Calculated properties

1. MgAlGaSe<sub>2</sub>Te<sub>2</sub> (C2): DFT-LDA mean electron mass 0.30 m_e
2. 1T-VBr<sub>2</sub>, free-standing 2D crystal, 4-layer: r2SCAN+D3(BJ) (remark: not the ground state) ionization energy 5.20 eV
3. hexagonal WSi<sub>2</sub>, Mn-for-Si substitution, sublattice concentration 1/18: GGA-PBEsol (remark: doubtful: the moment doesn't fit the electron count, so bands are partly filled on this k-mesh) net spin moment of the cell 3.388 μB, largest spin moment on one atom 2.890 μB
4. BaNb7O9 (P4/mmm), Cd substituting for Nb (site 3 of 3), 7.14% Cd: r2SCAN+SOC density of states within about 0.4 eV of the Fermi level 0.275 states/eV per atom
5. LaCo<sub>2</sub>AsN (Cmcm), (100) surface, 5.6 Å slab: HSE largest spin moment on one atom 2.071 μB
6. Pd<sub>3</sub>Bi<sub>2</sub>S<sub>2</sub> (C2/m), Mn-for-Pd substitution (site 2 of 3), sublattice concentration 1/12: PET-OMat-S (machine-learned potential) substitution energy 0.13 eV
7. InSb<sub>4</sub>Te<sub>7</sub> (P-3m1), neutral In on the Sb site (site 1 of 2), 36-atom supercell, referenced to the pure elements: r2SCAN+D3(BJ) defect formation energy -0.79 eV
8. Hf<sub>5</sub>AlSn<sub>2</sub> (C2/c), neutral Sn monovacancy, 32-atom supercell, referenced to the pure elements: PET-OMAD-S (machine-learned potential) defect formation energy 3.16 eV
9. La3GeSe2 (C2/m), Sb substituting for Ge, 1 in 5: AM05 (remark: doubtful: it includes the strain energy of another functional's geometry) substitution energy -0.52 eV
10. Mg<sub>8</sub>YAg<sub>4</sub> (C2/m): AM05 density of states within about 0.4 eV of the Fermi level 0.494 states/eV per atom
11. SrCa3Zn4O8 (Pm): MACE-MPA-0 (machine-learned potential) bulk modulus 72 GPa
12. TaWS<sub>3</sub>Se, P-for-S substitution (site 1 of 3) in a sheet, sublattice concentration 1/18: GGA-PBEsol (remark: doubtful) work function 5.55 eV
13. HfRhPdSn (F-43m), neutral Hf vacancy, 32-atom cell, from the pure elements: r²SCAN defect formation energy 2.03 eV
14. Y<sub>2</sub>RhSi<sub>2</sub> (P4/mbm): PET-MAD-S 1.6 (machine-learned potential) elastic constant C44 77.10 GPa, Poisson's ratio (Hill average) 0.239, longitudinal speed of sound in a polycrystal 5.959 km/s, transverse speed of sound in a polycrystal 3.490 km/s, elastic Debye temperature 431.8 K
15. Ca<sub>2</sub>Cu<sub>4</sub>Si<sub>3</sub>P (P4mm), neutral Cu on the Si site (site 3 of 3), 40-atom supercell, referenced to the pure elements: PET-OMAD-S (machine-learned potential) defect formation energy 1.05 eV
16. FeNi<sub>2</sub> (I4/mmm): WC density of states within about 0.2 eV of the Fermi level 0.823 states/eV per atom, mean Fermi velocity 3.610 10⁵ m/s, spin polarisation near the Fermi level -48.85 %, largest spin moment on one atom 2.534 μB
17. WPt<sub>5</sub> (Cmmm): r²SCAN density of states within about 0.4 eV of the Fermi level 0.840 states/eV per atom
18. NbMoCo<sub>4</sub> (R-3m), neutral Co on the Nb site, 36-atom supercell: GGA-PBEsol mean outward shift of the defect site's first shell of neighbours -0.048 Å, largest shift of a host atom 0.233 Å
19. CrIr<sub>3</sub> (Pmmn): PET-OMat-S (machine-learned potential) shear modulus (Hill average) 164.5 GPa, Young's modulus (Hill average) 419.1 GPa, Poisson's ratio (Hill average) 0.274, longitudinal speed of sound in a polycrystal 5.281 km/s, transverse speed of sound in a polycrystal 2.946 km/s, elastic Debye temperature 407.4 K
20. Pt<sub>6</sub>AuIn (P4/mmm), Ag-for-Pt substitution (next to 4 Au and 8 Pt), sublattice concentration 1/24: WC density of states within about 0.4 eV of the Fermi level 0.861 states/eV per atom
21. Y<sub>3</sub>CoTe (P2<sub>1</sub>/m), (110) surface, 6.9 Å slab: HSE density of states within about 0.2 eV of the Fermi level 0.761 states/eV per atom
22. BiSbSe<sub>2</sub>Te (P2<sub>1</sub>/m), free-standing 2D crystal, 1-layer: HSE06+D3 cleavage energy 0.23 J/m2
23. Mn<sub>4</sub>Co<sub>3</sub>Ni (P4/mmm), (110) surface, 8.0 Å slab: GGA-PBEsol density of states within about 0.2 eV of the Fermi level 1.107 states/eV per atom, largest spin moment on one atom 3.473 μB
24. KLiO (Cmce), (001) surface, 6.4 Å slab: GGA-PBEsol surface energy 0.77 J/m2